Calculated properties

Calculations on Pd2 Pt6 Rh1 (space group Immm, No. 71) with PET-OMat-S (machine-learned potential) yield an arithmetic mean of the Voigt and Reuss shear moduli of 50.17 GPa, a polycrystalline Young's modulus (Hill) of 139.9 GPa, a highest zone-center phonon frequency of the computed cell of 182.6 cm⁻¹, an energy relative to the composition-weighted average of RhPt8 and RhPd8 in their I4/mmm forms of -22.07 meV atom⁻¹, a polycrystalline Poisson's ratio ν (Hill average) of 0.394 and a v_L (polycrystal) of 4.013 km s⁻¹.
Calculations on Co1 Ni4 (space group I4/m, No. 87) with MACE-MPA-0 (machine-learned potential) yield an arithmetic mean of the Voigt and Reuss shear moduli of 106.0 GPa, a polycrystalline Young's modulus (Hill) of 273.8 GPa, a C11 of 337.6 GPa, a C12 of 148.1 GPa, a C13 of 174.0 GPa and a C33 of 305.8 GPa.
Calculations on Ba4 Ca1 Ge4 Mg3 (space group Pm, No. 6) with PET-OMAD-S (machine-learned potential) yield an arithmetic mean of the Voigt and Reuss shear moduli of 19.80 GPa, a polycrystalline Young's modulus (Hill) of 49.51 GPa, a highest zone-center phonon frequency of the computed cell of 223.8 cm⁻¹, an energy relative to the composition-weighted average of BaCaGe and BaMgGe in their Pnma forms of 5.822 meV atom⁻¹, a polycrystalline Poisson's ratio ν (Hill average) of 0.250 and a v_L (polycrystal) of 3.592 km s⁻¹.
Calculations on Cu5 Ni1 Sb2 (space group I4/mmm, No. 139) with MACE-MPA-0 (machine-learned potential) yield an arithmetic mean of the Voigt and Reuss shear moduli of 27.99 GPa, a polycrystalline Young's modulus (Hill) of 77.38 GPa, a highest zone-center phonon frequency of the computed cell of 178.7 cm⁻¹, an energy relative to the composition-weighted average of Ni3Sb and Cu3Sb in their Pm-3m forms of 8.387 meV atom⁻¹, a polycrystalline Poisson's ratio ν (Hill average) of 0.382 and a v_L (polycrystal) of 4.065 km s⁻¹.
Calculations on Cs3 K2 Rb1 S6 (space group Imm2, No. 44) with MACE-MPA-0 (machine-learned potential) (remark: doubtful: it relaxed to a cell whose proportions differ from the given one's by over 8%) yield an arithmetic mean of the Voigt and Reuss shear moduli of 5.31 GPa, a polycrystalline Young's modulus (Hill) of 14.20 GPa, a highest zone-center phonon frequency of the computed cell of 486.5 cm⁻¹, an energy relative to the composition-weighted average of CsRbS2 and CsKS2 in their Imm2 forms of -0.162 meV atom⁻¹, a polycrystalline Poisson's ratio ν (Hill average) of 0.339 and a v_L (polycrystal) of 2.884 km s⁻¹.
Calculations on Al1 K1 Se2 (space group C2/c, No. 15) with PET-OMat-S+D3(BJ) (machine-learned potential) yield an arithmetic mean of the Voigt and Reuss shear moduli of 6.80 GPa, a polycrystalline Young's modulus (Hill) of 18.25 GPa, a polycrystalline Poisson's ratio ν (Hill average) of 0.343, a v_L (polycrystal) of 2.960 km s⁻¹, a polycrystalline shear wave velocity of 1.447 km s⁻¹ and a θ_D^el of 158.1 K.
With PET-MAD-S 1.6 (machine-learned potential), we obtain for Au3 In2 Pd6 Sb1 (space group Immm, No. 71) an arithmetic mean of the Voigt and Reuss shear moduli of 32.05 GPa, a polycrystalline Young's modulus (Hill) of 88.69 GPa, a polycrystalline Poisson's ratio ν (Hill average) of 0.384, a v_L (polycrystal) of 3.625 km s⁻¹, a polycrystalline shear wave velocity of 1.574 km s⁻¹ and a θ_D^el of 206.2 K.
Experiment gives Ba1 O1 (rock salt, Fm-3m) a shear modulus of 36.79 GPa (296 K, adiabatic, Hill average of single-crystal constants, ultrasonic pulse) and a Poisson's ratio of 0.287 (296 K, adiabatic, Hill average of single-crystal constants, ultrasonic pulse). Calculations on Ba1 O1 (space group F-43m, No. 216) with AM05 yield an arithmetic mean of the Voigt and Reuss shear moduli of 10.30 GPa, a polycrystalline Young's modulus (Hill) of 29.07 GPa, a C11 of 60.29 GPa, a C12 of 51.90 GPa, a C44 of 18.48 GPa and a polycrystalline Poisson's ratio ν (Hill average) of 0.411.
With PET-OMat-S (machine-learned potential), we obtain for S2 Ti1 V1 (space group P-31m, No. 162) an arithmetic mean of the Voigt and Reuss shear moduli of 103.7 GPa, a polycrystalline Young's modulus (Hill) of 245.6 GPa, a highest zone-center phonon frequency of the computed cell of 389.4 cm⁻¹, an energy relative to the composition-weighted average of TiS and VS in their P63/mmc forms of 9.048 meV atom⁻¹, a polycrystalline Poisson's ratio ν (Hill average) of 0.185 and a v_L (polycrystal) of 7.473 km s⁻¹.
With PET-OMat-S (machine-learned potential), we obtain for Ag2 Hg1 Se1 Si1 Te3 (space group Cm, No. 8) an arithmetic mean of the Voigt and Reuss shear moduli of 10.02 GPa, a polycrystalline Young's modulus (Hill) of 27.27 GPa, a polycrystalline Poisson's ratio ν (Hill average) of 0.361, a v_L (polycrystal) of 2.752 km s⁻¹, a polycrystalline shear wave velocity of 1.284 km s⁻¹ and a θ_D^el of 137.1 K.
With MACE-MPA-0 (machine-learned potential), we obtain for RuNiSi (space group Pnma) an arithmetic mean of the Voigt and Reuss shear moduli of 105.0 GPa, a polycrystalline Young's modulus (Hill) of 274.4 GPa, a highest zone-center phonon frequency of the computed cell of 346.8 cm⁻¹, a polycrystalline Poisson's ratio ν (Hill average) of 0.307, a v_L (polycrystal) of 6.577 km s⁻¹ and a polycrystalline shear wave velocity of 3.470 km s⁻¹.
Calculations on Ga1 Ir2 Nb2 Sb1 (space group I-42d, No. 122) with DFT-PBEsol yield an arithmetic mean of the Voigt and Reuss shear moduli of 74.92 GPa, a polycrystalline Young's modulus (Hill) of 199.0 GPa, a C11 of 277.2 GPa, a C12 of 151.9 GPa, a C13 of 151.5 GPa and a C33 of 273.6 GPa.
Calculations on Ca1 Cl1 Cs1 F1 H1 (space group Pmmm, No. 47) with DFT (r2SCAN) yield an arithmetic mean of the Voigt and Reuss shear moduli of 19.15 GPa, a polycrystalline Young's modulus (Hill) of 47.85 GPa, a polycrystalline Poisson's ratio ν (Hill average) of 0.249, a v_L (polycrystal) of 4.264 km s⁻¹, a polycrystalline shear wave velocity of 2.465 km s⁻¹ and a θ_D^el of 282.1 K.
Calculations on In1 Zn5 Zr6 (space group Immm, No. 71) with SevenNet-l3i5 (machine-learned potential) yield an arithmetic mean of the Voigt and Reuss shear moduli of 28.91 GPa, a polycrystalline Young's modulus (Hill) of 79.43 GPa, a polycrystalline Poisson's ratio ν (Hill average) of 0.374, a v_L (polycrystal) of 4.494 km s⁻¹, a polycrystalline shear wave velocity of 2.018 km s⁻¹ and a θ_D^el of 252.7 K.
Calculations on La4 Mn2 Ni1 Pt5 Si8 (space group Fmm2, No. 42) with SevenNet-l3i5 (machine-learned potential) yield an arithmetic mean of the Voigt and Reuss shear moduli of 41.81 GPa, a polycrystalline Young's modulus (Hill) of 112.2 GPa, a highest zone-center phonon frequency of the computed cell of 354.6 cm⁻¹, an energy relative to the composition-weighted average of La2Ni3MnSi4 and La2Pt3MnSi4 in their P-4m2 forms of -9.961 meV atom⁻¹, a polycrystalline Poisson's ratio ν (Hill average) of 0.342 and a v_L (polycrystal) of 4.408 km s⁻¹.
With PET-OMAD-S (machine-learned potential), we obtain for As1 P1 Rh1 (space group P21/c, No. 14) an arithmetic mean of the Voigt and Reuss shear moduli of 85.93 GPa, a polycrystalline Young's modulus (Hill) of 216.2 GPa, a polycrystalline Poisson's ratio ν (Hill average) of 0.258, a v_L (polycrystal) of 6.047 km s⁻¹, a polycrystalline shear wave velocity of 3.452 km s⁻¹ and a θ_D^el of 453.0 K.
With PET-OMAD-S (machine-learned potential), we obtain for ordered Sr2Al1.5Ga1.5 (space group Amm2, No. 38) an arithmetic mean of the Voigt and Reuss shear moduli of 23.25 GPa, a polycrystalline Young's modulus (Hill) of 56.93 GPa, a highest zone-center phonon frequency of the computed cell of 295.9 cm⁻¹, a polycrystalline Poisson's ratio ν (Hill average) of 0.225, a v_L (polycrystal) of 4.148 km s⁻¹ and a polycrystalline shear wave velocity of 2.472 km s⁻¹.
With MACE-MPA-0 (machine-learned potential), we obtain for Ge5 Se3 Sn1 Te3 (space group Cm, No. 8) an arithmetic mean of the Voigt and Reuss shear moduli of 13.02 GPa, a polycrystalline Young's modulus (Hill) of 33.60 GPa and a polycrystalline Poisson's ratio ν (Hill average) of 0.290.
Calculations on Ge6 Ta1 Zr2 (space group C222, No. 21) with PET-MAD-S 1.6 (machine-learned potential) yield an arithmetic mean of the Voigt and Reuss shear moduli of 78.19 GPa, a polycrystalline Young's modulus (Hill) of 191.0 GPa, a highest zone-center phonon frequency of the computed cell of 253.4 cm⁻¹, an energy relative to the composition-weighted average of ZrGe2 and TaGe2 in their P6222 forms of 1.004 meV atom⁻¹, a polycrystalline Poisson's ratio ν (Hill average) of 0.221 and a v_L (polycrystal) of 5.085 km s⁻¹.
Calculations on Al1 Ga4 In1 S3 Te3 (space group Cm, No. 8) with PET-OMat-S+D3(BJ) (machine-learned potential) yield an arithmetic mean of the Voigt and Reuss shear moduli of 17.29 GPa, a polycrystalline Young's modulus (Hill) of 42.69 GPa, a highest zone-center phonon frequency of the computed cell of 435.4 cm⁻¹, an energy relative to the composition-weighted average of In2Ga4Te3S3 and Al2Ga4Te3S3 in their Cm forms of -15.96 meV atom⁻¹ and a polycrystalline Poisson's ratio ν (Hill average) of 0.235.
Calculations on ordered LaP0.25Sb0.5As0.25 (space group Cmmm, No. 65) with SevenNet-l3i5 (machine-learned potential) yield an arithmetic mean of the Voigt and Reuss shear moduli of 29.73 GPa, a polycrystalline Young's modulus (Hill) of 75.93 GPa, a highest zone-center phonon frequency of the computed cell of 172.1 cm⁻¹, an energy relative to the composition-weighted average of La4PAs3 and La4PSb3 in their Cmmm forms of 51.00 meV atom⁻¹, a polycrystalline Poisson's ratio ν (Hill average) of 0.277 and a v_L (polycrystal) of 4.051 km s⁻¹.
With PET-OMat-S (machine-learned potential), we obtain for ordered Ta0.5Nb1.5C (space group Pmc21, No. 26) an arithmetic mean of the Voigt and Reuss shear moduli of 103.8 GPa, a polycrystalline Young's modulus (Hill) of 271.2 GPa, a highest zone-center phonon frequency of the computed cell of 639.6 cm⁻¹, an energy relative to the composition-weighted average of Nb2C and Ta2C in their Pnma forms of 3.507 meV atom⁻¹, a polycrystalline Poisson's ratio ν (Hill average) of 0.306 and a v_L (polycrystal) of 6.276 km s⁻¹.
With PET-OMat-S (machine-learned potential), we obtain for Si2 Ta1 Zr2 (space group P4/mbm, No. 127) an arithmetic mean of the Voigt and Reuss shear moduli of 95.63 GPa, a polycrystalline Young's modulus (Hill) of 237.4 GPa, a C11 of 292.6 GPa, a C12 of 93.29 GPa, a C13 of 98.10 GPa and a C33 of 222.5 GPa.
With SevenNet-0 (machine-learned potential), we obtain for Ag2ZnSiS2Te2 (space group Fmm2) an arithmetic mean of the Voigt and Reuss shear moduli of 10.61 GPa, a polycrystalline Young's modulus (Hill) of 29.48 GPa, a highest zone-center phonon frequency of the computed cell of 400.7 cm⁻¹, a polycrystalline Poisson's ratio ν (Hill average) of 0.389, a v_L (polycrystal) of 3.391 km s⁻¹ and a polycrystalline shear wave velocity of 1.446 km s⁻¹.
With PET-OMat-S (machine-learned potential), we obtain for Bi7 P6 Sb1 Se2 (space group Cm, No. 8) an arithmetic mean of the Voigt and Reuss shear moduli of 17.18 GPa, a polycrystalline Young's modulus (Hill) of 45.01 GPa, a highest zone-center phonon frequency of the computed cell of 259.3 cm⁻¹, an energy relative to the composition-weighted average of Bi4P3Se and Sb4P3Se in their Pm forms of 1.086 meV atom⁻¹, a polycrystalline Poisson's ratio ν (Hill average) of 0.310 and a v_L (polycrystal) of 2.904 km s⁻¹.
With PET-OMat-S (machine-learned potential), we obtain for Hf5Fe4Cu (space group P4/mmm) an arithmetic mean of the Voigt and Reuss shear moduli of 68.36 GPa, a polycrystalline Young's modulus (Hill) of 178.3 GPa, a C11 of 272.6 GPa, a C12 of 89.66 GPa, a C13 of 99.18 GPa and a C33 of 245.3 GPa.
With PET-MAD-S 1.6 (machine-learned potential), we obtain for As2 Au1 Ti6 (space group P-62m, No. 189) an arithmetic mean of the Voigt and Reuss shear moduli of 69.71 GPa, a polycrystalline Young's modulus (Hill) of 179.7 GPa, a C11 of 240.6 GPa, a C12 of 100.5 GPa, a C13 of 103.8 GPa and a C33 of 188.1 GPa.
With SevenNet-l3i5 (machine-learned potential), we obtain for FeCo2Ni2 (space group R-3m) an arithmetic mean of the Voigt and Reuss shear moduli of 80.39 GPa, a polycrystalline Young's modulus (Hill) of 207.1 GPa, a C11 of 280.6 GPa, a C12 of 84.49 GPa, a C13 of 85.79 GPa and a C33 of 410.3 GPa.
With MACE-MPA-0 (machine-learned potential), we obtain for Al4 Co1 Fe3 Mn4 (space group I4mm, No. 107) an arithmetic mean of the Voigt and Reuss shear moduli of 89.73 GPa, a polycrystalline Young's modulus (Hill) of 219.5 GPa, a highest zone-center phonon frequency of the computed cell of 313.8 cm⁻¹, an energy relative to the composition-weighted average of MnFeAl and MnCoAl in their P4/nmm forms of -6.545 meV atom⁻¹, a polycrystalline Poisson's ratio ν (Hill average) of 0.223 and a v_L (polycrystal) of 6.253 km s⁻¹.
Calculations on ordered CsKTe0.25Se0.75 (space group I4mm, No. 107) with DFT-PBEsol yield an arithmetic mean of the Voigt and Reuss shear moduli of 6.42 GPa, a polycrystalline Young's modulus (Hill) of 16.90 GPa, a highest zone-center phonon frequency of the computed cell of 156.0 cm⁻¹, an energy relative to the composition-weighted average of CsKSe and CsKTe in their P4/nmm forms of 6.316 meV atom⁻¹, a polycrystalline Poisson's ratio ν (Hill average) of 0.316 and a v_L (polycrystal) of 2.564 km s⁻¹.
Calculations on K4Cu2AsSb (space group Amm2) with DFT (r2SCAN) yield an arithmetic mean of the Voigt and Reuss shear moduli of 9.93 GPa, a polycrystalline Young's modulus (Hill) of 25.86 GPa, a polycrystalline Poisson's ratio ν (Hill average) of 0.302, a v_L (polycrystal) of 3.255 km s⁻¹, a polycrystalline shear wave velocity of 1.732 km s⁻¹ and a θ_D^el of 185.2 K.
With DFT-PBEsol, we obtain for Bi1 Se4 Tl5 (space group C2/m, No. 12) an arithmetic mean of the Voigt and Reuss shear moduli of 10.80 GPa, a polycrystalline Young's modulus (Hill) of 27.97 GPa, a polycrystalline Poisson's ratio ν (Hill average) of 0.295, a v_L (polycrystal) of 2.086 km s⁻¹, a polycrystalline shear wave velocity of 1.125 km s⁻¹ and a θ_D^el of 120.2 K.